Computed values

Task: estimate the r2SCAN result for the (11-20) surface of Cu6Si in R-3m, rhombohedral (remark: on (11−20), next to Cu).
Answer: r2SCAN E_act for surface dissociation of H2 (gas-phase initial state) 0.436 eV, r2SCAN energy of H2 fragments coadsorbed on neighboring sites -0.54 eV and r2SCAN TS energy for H2 dissociation relative to the gas-phase molecule and clean surface 0.44 eV

Q: What does r2SCAN give for the (001) surface of Pd2CuH2 in I4/mmm (remark: on (001), nearest to Pd)?
A: The r2SCAN E_act for surface dissociation of H2 (gas-phase initial state) is 0.18 eV, the DFT-r2SCAN reaction barrier for H2 dissociation from the adsorbed molecular precursor is 0.27 eV, the r2SCAN TS energy for H2 dissociation relative to the gas-phase molecule and clean surface is 0.18 eV and the r2SCAN energy of H2 fragments coadsorbed on neighboring sites is -0.10 eV.

Q: What does r2SCAN give for the (10-10) surface of Zr2InN in P63/mmc (remark: on (10−10))?
A: The r2SCAN E_act for surface dissociation of H2 (gas-phase initial state) is 0 eV.

Q: What does r2SCAN give for the (31-2) surface of Zr4YN4 in C2/m, monoclinic (remark: on (31−2), next to Zr)?
A: The r2SCAN E_act for surface dissociation of H2 (gas-phase initial state) is 0.19 eV, the DFT-r2SCAN reaction barrier for H2 dissociation from the adsorbed molecular precursor is 0.35 eV, the r2SCAN TS energy for H2 dissociation relative to the gas-phase molecule and clean surface is 0.19 eV and the r2SCAN energy of H2 fragments coadsorbed on neighboring sites is -1.16 eV.

Q: What does r2SCAN give for the (101) surface of Al8Cu4Th in I4/mmm, tetragonal (remark: on the first side of (101), next to Al and Th)?
A: The r2SCAN E_act for surface dissociation of H2 (gas-phase initial state) is 0.244 eV, the DFT-r2SCAN reaction barrier for H2 dissociation from the adsorbed molecular precursor is 0.41 eV, the r2SCAN TS energy for H2 dissociation relative to the gas-phase molecule and clean surface is 0.24 eV and the r2SCAN energy of H2 fragments coadsorbed on neighboring sites is -0.44 eV.

Task: estimate the r2SCAN result for the (110) surface of chalcopyrite ZnSiAs2 in I-42d, tetragonal (remark: on (110), nearest to As and Si).
Answer: r2SCAN E_act for surface dissociation of H2 (gas-phase initial state) 0.83 eV and r2SCAN TS energy for H2 dissociation relative to the gas-phase molecule and clean surface 0.83 eV

Task: estimate the r2SCAN result for the (010) surface of Cu2CdSnTe2S2 in Fmm2 (remark: on the CdSnS2 side of (010), nearest to S and Sn).
Answer: r2SCAN E_act for surface dissociation of H2 (gas-phase initial state) 0.93 eV and r2SCAN TS energy for H2 dissociation relative to the gas-phase molecule and clean surface 0.93 eV

Q: What does r2SCAN give for the (1-10) surface of BaCa2Au4 in P-1 (remark: on (1−10), next to Au and Ca)?
A: The r2SCAN E_act for surface dissociation of H2 (gas-phase initial state) is 0.28 eV, the DFT-r2SCAN reaction barrier for H2 dissociation from the adsorbed molecular precursor is 0.36 eV and the r2SCAN TS energy for H2 dissociation relative to the gas-phase molecule and clean surface is 0.28 eV.

Q: What does r2SCAN give for the (102) surface of Zn2TeS in I-42d (remark: on (102), next to S and Zn)?
A: The r2SCAN E_act for surface dissociation of H2 (gas-phase initial state) is 1.204 eV, the DFT-r2SCAN reaction barrier for H2 dissociation from the adsorbed molecular precursor is 1.26 eV, the r2SCAN TS energy for H2 dissociation relative to the gas-phase molecule and clean surface is 1.20 eV and the r2SCAN energy of H2 fragments coadsorbed on neighboring sites is 1.06 eV.

Task: estimate the r2SCAN result for the (11-21) surface of MoScGe in P-62m, hexagonal (remark: on the second side of (11−21), with the saddle 0.42 eV below the gas).
Answer: r2SCAN E_act for surface dissociation of H2 (gas-phase initial state) 0 eV

Q: What does r2SCAN give for the (110) surface of Y4C5 in Pbam, orthorhombic (remark: on (110), with the saddle 0.04 eV below the gas)?
A: The r2SCAN E_act for surface dissociation of H2 (gas-phase initial state) is 0 eV.

Q: What does r2SCAN give for the (31-1) surface of Zr2Y2N3 in C2/m, monoclinic (remark: on (31−1), next to Zr)?
A: The r2SCAN E_act for surface dissociation of H2 (gas-phase initial state) is 0.026 eV.

Q: What does r2SCAN give for the (101) surface of FeTaGe in Pnma, orthorhombic (remark: on (101), with the saddle 0.09 eV below the gas)?
A: The r2SCAN E_act for surface dissociation of H2 (gas-phase initial state) is 0 eV.

Task: estimate the r2SCAN result for the (010) surface of Ag2SbSe3 in Pnma, orthorhombic (remark: on (010), next to Ag and Se).
Answer: r2SCAN E_act for surface dissociation of H2 (gas-phase initial state) 1.026 eV and r2SCAN TS energy for H2 dissociation relative to the gas-phase molecule and clean surface 1.03 eV

Q: What does r2SCAN give for the (0001) surface of GaMg7 in P-6m2, hexagonal (remark: on the first side of (0001), next to Mg)?
A: The r2SCAN E_act for surface dissociation of H2 (gas-phase initial state) is 0.836 eV, the DFT-r2SCAN reaction barrier for H2 dissociation from the adsorbed molecular precursor is 0.91 eV, the r2SCAN TS energy for H2 dissociation relative to the gas-phase molecule and clean surface is 0.84 eV and the r2SCAN energy of H2 fragments coadsorbed on neighboring sites is -0.35 eV.

Q: What does r2SCAN give for the (110) surface of chalcopyrite BeSiAs2 (remark: on (110), nearest to As and Si)?
A: The r2SCAN E_act for surface dissociation of H2 (gas-phase initial state) is 0.443 eV, the DFT-r2SCAN reaction barrier for H2 dissociation from the adsorbed molecular precursor is 0.50 eV and the r2SCAN TS energy for H2 dissociation relative to the gas-phase molecule and clean surface is 0.44 eV.

Q: What does r2SCAN give for the (11-20) surface of β-Cd3TeO6 (remark: on (11−20), next to Cd and O)?
A: The r2SCAN E_act for surface dissociation of H2 (gas-phase initial state) is 0.283 eV, the DFT-r2SCAN reaction barrier for H2 dissociation from the adsorbed molecular precursor is 0.42 eV, the r2SCAN TS energy for H2 dissociation relative to the gas-phase molecule and clean surface is 0.28 eV and the r2SCAN energy of H2 fragments coadsorbed on neighboring sites is -0.80 eV.

Task: estimate the r2SCAN result for the (01-15) surface of Al13Ag2 in P-3m1, trigonal (remark: on (01−15), next to Al).
Answer: r2SCAN E_act for surface dissociation of H2 (gas-phase initial state) 0.972 eV, r2SCAN TS energy for H2 dissociation relative to the gas-phase molecule and clean surface 0.97 eV and r2SCAN energy of H2 fragments coadsorbed on neighboring sites 0.39 eV

Task: estimate the r2SCAN result for the (11-2) surface of Ni7Co3 in C2/m, monoclinic (remark: on (11−2), with the saddle 0.21 eV below the gas).
Answer: r2SCAN E_act for surface dissociation of H2 (gas-phase initial state) 0 eV

Task: estimate the r2SCAN result for the (010) surface of orthorhombic VCaO3 (remark: on the CaO side of (010), nearest to Ca and O).
Answer: r2SCAN E_act for surface dissociation of H2 (gas-phase initial state) 0.043 eV, DFT-r2SCAN reaction barrier for H2 dissociation from the adsorbed molecular precursor 0.15 eV and r2SCAN TS energy for H2 dissociation relative to the gas-phase molecule and clean surface 0.04 eV

Task: estimate the r2SCAN result for the (121) surface of Cu4Si in I4/m (remark: on (121), next to Cu).
Answer: r2SCAN E_act for surface dissociation of H2 (gas-phase initial state) 0.408 eV, r2SCAN energy of H2 fragments coadsorbed on neighboring sites -0.72 eV and r2SCAN TS energy for H2 dissociation relative to the gas-phase molecule and clean surface 0.41 eV

Q: What does r2SCAN give for the (110) surface of Zn2Li2TeO6 in C2/m, monoclinic (remark: on (110), nearest to O and Zn)?
A: The r2SCAN E_act for surface dissociation of H2 (gas-phase initial state) is 0.54 eV, the DFT-r2SCAN reaction barrier for H2 dissociation from the adsorbed molecular precursor is 0.64 eV, the r2SCAN TS energy for H2 dissociation relative to the gas-phase molecule and clean surface is 0.54 eV and the r2SCAN energy of H2 fragments coadsorbed on neighboring sites is -0.22 eV.

Task: estimate the r2SCAN result for the (100) surface of Zn2CdSe3 in Imm2, orthorhombic (remark: on (100), next to Se and Zn).
Answer: r2SCAN E_act for surface dissociation of H2 (gas-phase initial state) 1.294 eV, DFT-r2SCAN reaction barrier for H2 dissociation from the adsorbed molecular precursor 1.35 eV, r2SCAN TS energy for H2 dissociation relative to the gas-phase molecule and clean surface 1.29 eV and r2SCAN energy of H2 fragments coadsorbed on neighboring sites 1.17 eV

Task: estimate the r2SCAN result for the (0001) surface of Bi2CaSe4 in R-3m, rhombohedral (remark: on (0001), next to Bi and Se).
Answer: r2SCAN E_act for surface dissociation of H2 (gas-phase initial state) 1.847 eV, r2SCAN energy of H2 fragments coadsorbed on neighboring sites 1.67 eV and r2SCAN TS energy for H2 dissociation relative to the gas-phase molecule and clean surface 1.85 eV

Q: What does r2SCAN give for the (0001) surface of Ni3La in R-3m, rhombohedral (remark: on (0001), next to La and Ni)?
A: The r2SCAN E_act for surface dissociation of H2 (gas-phase initial state) is 0.037 eV, the r2SCAN energy of H2 fragments coadsorbed on neighboring sites is -1.55 eV and the r2SCAN TS energy for H2 dissociation relative to the gas-phase molecule and clean surface is 0.04 eV.

Task: estimate the r2SCAN result for the (0001) surface of Ta3HfC2 in P-3m1, trigonal (remark: on (0001), nearest to Ta).
Answer: r2SCAN E_act for surface dissociation of H2 (gas-phase initial state) 0.05 eV

Q: What does the study of a molecule's splitting in DFT (r2SCAN, on a path from the gas that only a learned potential relaxed) give for the (10-2) surface of Rh2Y6C in P2_1/c, monoclinic (remark: on (10−2))?
A: The r2SCAN E_act for surface dissociation of H2 (gas-phase initial state) is 0 eV.

Q: What does the study of a molecule's splitting in DFT (r2SCAN, on a path from the gas that only a learned potential relaxed) give for the (10-17) surface of Y4TeS2 in R-3m, rhombohedral (remark: on (10−17))?
A: The r2SCAN E_act for surface dissociation of H2 (gas-phase initial state) is 0 eV.

Q: What does the study of a molecule's splitting in DFT (r2SCAN, on a path from the gas that only a learned potential relaxed) give for the (110) surface of Zr2N in P4_2/mnm, tetragonal (remark: on (110))?
A: The r2SCAN E_act for surface dissociation of H2 (gas-phase initial state) is 0 eV.